{"formula": "LiAc2IrO6", "sg": "P21/c, no. 14", "xc": "r²SCAN", "Drude plasma energy ħΩ_p [eV]": 0.36, "√⟨v_F²⟩ [×10⁵ m/s]": 0.76, "interconnect figure of merit ρλ [×10⁻¹⁶ Ω m²]": 314, "minimum plasma frequency [eV]": 0.30, "max. plasma freq. [eV]": 0.40, "resistivity–mean free path product along the best axis [×10⁻¹⁶ Ω m²]": 251}
{"formula": "NbRuPtCu", "sg": "Pmmm", "xc": "r²SCAN", "Drude plasma energy ħΩ_p [eV]": 3.73, "√⟨v_F²⟩ [×10⁵ m/s]": 5.99, "interconnect figure of merit ρλ [×10⁻¹⁶ Ω m²]": 22.9, "minimum plasma frequency [eV]": 3.44, "max. plasma freq. [eV]": 4.13, "resistivity–mean free path product along the best axis [×10⁻¹⁶ Ω m²]": 20.0}
{"formula": "Mn3Si4", "sg": "I4/mmm, no. 139", "xc": "r²SCAN", "Drude plasma energy ħΩ_p [eV]": 2.87, "√⟨v_F²⟩ [×10⁵ m/s]": 2.81, "interconnect figure of merit ρλ [×10⁻¹⁶ Ω m²]": 19.4, "minimum plasma frequency [eV]": 1.26, "max. plasma freq. [eV]": 3.40, "resistivity–mean free path product along the best axis [×10⁻¹⁶ Ω m²]": 14.1}
{"formula": "NaTl3Pa2S6", "sg": "C2/m, no. 12", "xc": "r²SCAN+rVV10", "Drude plasma energy ħΩ_p [eV]": 0.77, "√⟨v_F²⟩ [×10⁵ m/s]": 1.19, "interconnect figure of merit ρλ [×10⁻¹⁶ Ω m²]": 157, "minimum plasma frequency [eV]": 0.03, "max. plasma freq. [eV]": 1.31, "resistivity–mean free path product along the best axis [×10⁻¹⁶ Ω m²]": 59.9}
{"formula": "NbPt12Sn3", "sg": "P4/mmm, no. 123", "xc": "r²SCAN", "Drude plasma energy ħΩ_p [eV]": 2.17, "√⟨v_F²⟩ [×10⁵ m/s]": 3.14, "interconnect figure of merit ρλ [×10⁻¹⁶ Ω m²]": 36.5, "minimum plasma frequency [eV]": 1.67, "max. plasma freq. [eV]": 2.38, "resistivity–mean free path product along the best axis [×10⁻¹⁶ Ω m²]": 30.1}
{"formula": "spinel CuCo2Se4", "sg": "Fd-3m, no. 227", "xc": "r²SCAN", "Drude plasma energy ħΩ_p [eV]": 2.68, "√⟨v_F²⟩ [×10⁵ m/s]": 3.20, "interconnect figure of merit ρλ [×10⁻¹⁶ Ω m²]": 23.1}
{"formula": "Ti8VGa2", "sg": "Immm, no. 71", "xc": "r²SCAN", "Drude plasma energy ħΩ_p [eV]": 1.99, "√⟨v_F²⟩ [×10⁵ m/s]": 1.62, "interconnect figure of merit ρλ [×10⁻¹⁶ Ω m²]": 22.0, "minimum plasma frequency [eV]": 1.26, "max. plasma freq. [eV]": 2.66, "resistivity–mean free path product along the best axis [×10⁻¹⁶ Ω m²]": 12.5}
{"formula": "Hf2TiInC", "sg": "P4/mmm, no. 123", "xc": "r²SCAN", "Drude plasma energy ħΩ_p [eV]": 3.03, "√⟨v_F²⟩ [×10⁵ m/s]": 3.23, "interconnect figure of merit ρλ [×10⁻¹⁶ Ω m²]": 18.4, "minimum plasma frequency [eV]": 2.98, "max. plasma freq. [eV]": 3.13, "resistivity–mean free path product along the best axis [×10⁻¹⁶ Ω m²]": 16.7}